With DFT-PBE, we obtain for AgAuSn2 (P-3m1, #164) an enthalpy of formation of -0.10 eV atom⁻¹.
Calculations on C3Ge2Sn (Cc, #9) (Cc ordered phase) with revPBE (remark: doubtful: it includes the strain energy of another functional's geometry) yield an enthalpy of formation of 0.54 eV atom⁻¹.
With DFT-PBEsol, we obtain for PbSiAs2 (R3m) an enthalpy of formation of 0.27 eV atom⁻¹.
Calculations on Ga2CS (P3m1) with PW91 (remark: doubtful: it includes the strain energy of another functional's geometry) yield an enthalpy of formation of -0.05 eV atom⁻¹.
With DFT-PBE, we obtain for K2AgCoF6 (Fm-3m) an enthalpy of formation of -2.08 eV atom⁻¹.
With PET-OMAD-S (machine-learned potential), we obtain for SiGe5N8 (Pm) an enthalpy of formation of -0.37 eV atom⁻¹.
With optB88-vdW, we obtain for indium oxide (In2O3) (Pbca, #61) (remark: doubtful: it includes the strain energy of another functional's geometry) an enthalpy of formation of -1.78 eV atom⁻¹. Measurements on In2O3 (C-M2O3 type, Ia-3) find a formation enthalpy of -926 kJ/mol (298 K).
With rev-vdW-DF2, we obtain for Ge7Si3 (R3m, #160) an enthalpy of formation of 0.03 eV atom⁻¹.
With DFT-PBE, we obtain for GaMn2Rh (P4/mmm, #123) (remark: doubtful: it includes the strain energy of another functional's geometry) an enthalpy of formation of -0.13 eV atom⁻¹.
With DFT (LDA), we obtain for B2NSb (P-6m2) an enthalpy of formation of 1.48 eV atom⁻¹.
Calculations on B2 InRh with SCAN yield an enthalpy of formation of -0.50 eV atom⁻¹.
With DFT (LDA), we obtain for KSbZn (P6_3mc, #186) an enthalpy of formation of -0.29 eV atom⁻¹.
With DFT (LDA), we obtain for NbS4Se4TiW2 (P-6m2, #187) an enthalpy of formation of -0.95 eV atom⁻¹.
With MACE-MPA-0 (machine-learned potential), we obtain for S6SeSn4Te (P3m1, #156) (remark: doubtful: it includes the strain energy of another functional's geometry) an enthalpy of formation of -0.07 eV atom⁻¹.
Calculations on MgSe2Zn (R3m, #160) with DFT (LDA) yield an enthalpy of formation of -0.90 eV atom⁻¹.
Calculations on BiO6Sr2Ti (P4/mmm, #123) with TPSS (remark: doubtful: it includes the strain energy of another functional's geometry) yield an enthalpy of formation of -2.42 eV atom⁻¹.
Calculations on PdRuSi4 (R-3m, #166) with PET-OMat-S (machine-learned potential) yield an enthalpy of formation of -0.28 eV atom⁻¹.
With PET-OMAD-S (machine-learned potential), we obtain for InN3Sc2 (C2/m, #12) an enthalpy of formation of -1.32 eV atom⁻¹.
With MACE-MPA-0 (machine-learned potential), we obtain for B4Fe2PtRh (Pm, #6) an enthalpy of formation of -0.18 eV atom⁻¹.
With MACE-MPA-0 (machine-learned potential), we obtain for NiPtS2 (P-3m1, #164) an enthalpy of formation of -0.10 eV atom⁻¹.
With optB88-vdW, we obtain for S7Se3Sn5 (P3m1, #156) (remark: doubtful: it includes the strain energy of another functional's geometry) an enthalpy of formation of -0.53 eV atom⁻¹.
Calculations on HfNbC2 (P4/mmm) with DFT-PBE yield an enthalpy of formation of -0.80 eV atom⁻¹.
Calculations on GeS2Sc2Te2 (Imm2, #44) with PET-OMat-S (machine-learned potential) yield an enthalpy of formation of -1.01 eV atom⁻¹.
Calculations on Cl8Cs4HgZn (Pm, #6) with r²SCAN+rVV10 (remark: doubtful: it includes the strain energy of another functional's geometry) yield an enthalpy of formation of -1.85 eV atom⁻¹.